{"compound": "cubic diamond (C)", "system": "Fe interstitial (Fe_{i}), μ_i = μ_i(pure element) for every species", "method": "rev-vdW-DF2 with HSE06 band edges", "remark": "a lower state may be missing; not checked against measurements", "defect formation enthalpy with the Fermi energy at midgap [eV]": 14.50, "most stable charge state with the Fermi level at midgap [e]": 0.00}
{"compound": "HfZrO4", "space_group": "Cmmm", "system": "interstitial Si, with the pure elements as reservoirs", "method": "r2SCAN with HSE06 band edges", "remark": "a lower state may be missing; an unsure finite-size correction; not checked against measurements", "defect formation enthalpy with the Fermi energy at midgap [eV]": -1.59, "most stable charge state with the Fermi level at midgap [e]": 4}
{"compound": "ordered Ge0.25Si0.75", "space_group": "P-4m2", "system": "Ru-on-Ge substitution (Ru_{Ge}), ordered alloy, chemical potentials referenced to the elemental phases", "method": "r2SCAN with HSE06 band edges", "remark": "not checked against measurements", "defect formation enthalpy with the Fermi energy at midgap [eV]": 0.83, "most stable charge state with the Fermi level at midgap [e]": 0.00}
{"compound": "zinc-blende InAs", "system": "Ar interstitial (Ar_{i}), μ_i = μ_i(pure element) for every species", "method": "r2SCAN+rVV10 with HSE06 band edges", "remark": "a lower state may be missing; not checked against measurements", "defect formation enthalpy with the Fermi energy at midgap [eV]": 3.03, "most stable charge state with the Fermi level at midgap [e]": 0.00}
{"compound": "anatase (TiO2)", "system": "Br-on-O substitution (Br_{O}), μ_i = μ_i(pure element) for every species", "method": "rev-vdW-DF2 with HSE06 band edges", "remark": "not checked against measurements", "defect formation enthalpy with the Fermi energy at midgap [eV]": 3.74, "most stable charge state with the Fermi level at midgap [e]": 1}
{"compound": "rhombohedral BaTiO3", "system": "As-on-O substitution (As_{O}), μ_i = μ_i(pure element) for every species", "method": "HSE", "remark": "not checked against measurements", "defect formation enthalpy with the Fermi energy at midgap [eV]": 6.70, "most stable charge state with the Fermi level at midgap [e]": 3, "formation energy in the +3 charge state with the Fermi level at the valence band maximum [eV]": 0.27, "formation energy in the +1 charge state with the Fermi level at the valence band maximum [eV]": 5.56, "formation energy in the 0 charge state with the Fermi level at the valence band maximum [eV]": 8.34, "formation energy in the -1 charge state with the Fermi level at the valence band maximum [eV]": 11.26}
{"compound": "gamma-InSe", "system": "P-on-Se substitution (P_{Se}), Wyckoff 3a site with 3 In neighbours, mean distance 2.65 Å, chemical potentials set to the elemental phases", "method": "r2SCAN+rVV10 with HSE06 band edges", "remark": "not checked against measurements", "defect formation enthalpy with the Fermi energy at midgap [eV]": 1.55, "most stable charge state with the Fermi level at midgap [e]": -1}
{"compound": "beta-Ga2O3", "space_group": "C2/m", "system": "Br-on-O substitution (Br_{O}), 4i Wyckoff site, 3 Ga neighbours, mean distance 1.91 Å, chemical potentials set to the elemental phases", "method": "r2SCAN with HSE06 band edges", "remark": "not converged with the cell's size; not checked against measurements", "defect formation enthalpy with the Fermi energy at midgap [eV]": 3.17, "most stable charge state with the Fermi level at midgap [e]": 1}
{"compound": "BN", "space_group": "F-43m", "system": "Ru on B's site, with the pure elements as reservoirs", "method": "r2SCAN with HSE06 band edges", "remark": "not converged with the cell's size; not checked against measurements", "defect formation enthalpy with the Fermi energy at midgap [eV]": 10.51, "most stable charge state with the Fermi level at midgap [e]": 1}
{"compound": "zinc-blende InSb", "space_group": "F-43m", "system": "Zn interstitial (Zn_{i}), μ_i = μ_i(pure element) for every species", "method": "rev-vdW-DF2 with HSE06 band edges", "remark": "an unsure finite-size correction; a lower state may be missing; not checked against measurements", "defect formation enthalpy with the Fermi energy at midgap [eV]": 1.14, "most stable charge state with the Fermi level at midgap [e]": 2}
{"compound": "ordered Sc0.125Al0.875N", "space_group": "Cm", "system": "Fe interstitial (Fe_{i}), ordered alloy, chemical potentials referenced to the elemental phases", "method": "r2SCAN with HSE06 band edges", "remark": "a lower state may be missing; not checked against measurements", "defect formation enthalpy with the Fermi energy at midgap [eV]": 4.62, "most stable charge state with the Fermi level at midgap [e]": 1}
{"compound": "cubic SrTiO3", "space_group": "Pm-3m", "system": "Zr-on-Ti substitution (Zr_{Ti}), μ_i = μ_i(pure element) for every species", "method": "rev-vdW-DF2 with HSE06 band edges", "remark": "not checked against measurements", "defect formation enthalpy with the Fermi energy at midgap [eV]": -0.21, "most stable charge state with the Fermi level at midgap [e]": 0.00}
{"compound": "trigonal Te", "space_group": "P3121", "system": "F on Te's site, with the pure elements as reservoirs", "method": "rev-vdW-DF2 with HSE06 band edges", "remark": "an unsure finite-size correction; not checked against measurements", "defect formation enthalpy with the Fermi energy at midgap [eV]": -1.56, "most stable charge state with the Fermi level at midgap [e]": -1}
{"compound": "2H-MoSe2", "system": "C interstitial (C_{i}), μ_i = μ_i(pure element) for every species", "method": "r2SCAN+rVV10 with HSE06 band edges", "remark": "a lower state may be missing; not checked against measurements", "defect formation enthalpy with the Fermi energy at midgap [eV]": 3.58, "most stable charge state with the Fermi level at midgap [e]": 0.00}
{"compound": "3R-MoS2", "system": "B-on-Mo substitution (B_{Mo}), μ_i = μ_i(pure element) for every species", "method": "rev-vdW-DF2 with HSE06 band edges", "remark": "not checked against measurements", "defect formation enthalpy with the Fermi energy at midgap [eV]": 4.75, "most stable charge state with the Fermi level at midgap [e]": -1}
{"compound": "HfO2", "space_group": "Pca21", "system": "Se on O's site, on the 4a site with 3 Hf + 1 O neighbours at a mean 2.21 Å, with the pure elements as reservoirs", "method": "HSE", "remark": "not checked against measurements", "defect formation enthalpy with the Fermi energy at midgap [eV]": 6.77, "most stable charge state with the Fermi level at midgap [e]": 0.00, "formation energy in the +4 charge state with the Fermi level at the valence band maximum [eV]": -0.12, "formation energy in the +2 charge state with the Fermi level at the valence band maximum [eV]": 2.63, "formation energy in the 0 charge state with the Fermi level at the valence band maximum [eV]": 6.77}
{"compound": "cubic AlAs", "system": "Cl interstitial (Cl_{i}), μ_i = μ_i(pure element) for every species", "method": "HSE", "remark": "a lower state may be missing; not checked against measurements", "defect formation enthalpy with the Fermi energy at midgap [eV]": 1.53, "most stable charge state with the Fermi level at midgap [e]": 1, "formation energy in the +1 charge state with the Fermi level at the valence band maximum [eV]": 0.49, "formation energy in the -1 charge state with the Fermi level at the valence band maximum [eV]": 2.67}
{"compound": "zinc-blende InP", "system": "S-on-P substitution (S_{P}), μ_i = μ_i(pure element) for every species", "method": "HSE", "remark": "not checked against measurements", "defect formation enthalpy with the Fermi energy at midgap [eV]": -0.71, "most stable charge state with the Fermi level at midgap [e]": 1, "formation energy in the +1 charge state with the Fermi level at the valence band maximum [eV]": -1.42}
{"compound": "ZrO2", "space_group": "P42/nmc", "system": "interstitial Si, with the pure elements as reservoirs", "method": "rev-vdW-DF2 with HSE06 band edges", "remark": "a lower state may be missing; an unsure finite-size correction; not checked against measurements", "defect formation enthalpy with the Fermi energy at midgap [eV]": -0.43, "most stable charge state with the Fermi level at midgap [e]": 4}
{"compound": "Al7BN8", "space_group": "Cm", "system": "Zn-on-Al substitution (Zn_{Al}), ordered alloy, Wyckoff 4b, NN: 4 N, d_avg = 1.90 Å, Δμ_i = 0 vs. pure elements", "method": "HSE", "remark": "not checked against measurements", "defect formation enthalpy with the Fermi energy at midgap [eV]": 3.11, "most stable charge state with the Fermi level at midgap [e]": -1, "formation energy in the +3 charge state with the Fermi level at the valence band maximum [eV]": 2.09, "formation energy in the +2 charge state with the Fermi level at the valence band maximum [eV]": 2.11, "formation energy in the -1 charge state with the Fermi level at the valence band maximum [eV]": 5.63}
{"compound": "YAG (Y3Al5O12)", "space_group": "Ia-3d", "system": "Sn-on-Y substitution (Sn_{Y}), μ_i = μ_i(pure element) for every species", "method": "rev-vdW-DF2 with HSE06 band edges", "remark": "not checked against measurements", "defect formation enthalpy with the Fermi energy at midgap [eV]": 6.44, "most stable charge state with the Fermi level at midgap [e]": 1}
{"compound": "Si2ON2", "space_group": "Cmc21", "system": "Co-on-Si substitution (Co_{Si}), μ_i = μ_i(pure element) for every species", "method": "r2SCAN with HSE06 band edges", "remark": "not checked against measurements", "defect formation enthalpy with the Fermi energy at midgap [eV]": 4.95, "most stable charge state with the Fermi level at midgap [e]": -1}
{"compound": "2H-MoTe2", "space_group": "P63/mmc", "system": "W-on-Mo substitution (W_{Mo}), μ_i = μ_i(pure element) for every species", "method": "HSE", "remark": "a hybrid suits this metal reservoir poorly; not checked against measurements", "defect formation enthalpy with the Fermi energy at midgap [eV]": 0.60, "most stable charge state with the Fermi level at midgap [e]": 0.00, "formation energy in the 0 charge state with the Fermi level at the valence band maximum [eV]": 0.60}
{"compound": "zinc-blende BP", "system": "Cl interstitial (Cl_{i}), μ_i = μ_i(pure element) for every species", "method": "HSE", "remark": "a lower state may be missing; not checked against measurements", "defect formation enthalpy with the Fermi energy at midgap [eV]": 7.61, "most stable charge state with the Fermi level at midgap [e]": 1, "formation energy in the +1 charge state with the Fermi level at the valence band maximum [eV]": 6.63, "formation energy in the 0 charge state with the Fermi level at the valence band maximum [eV]": 8.01}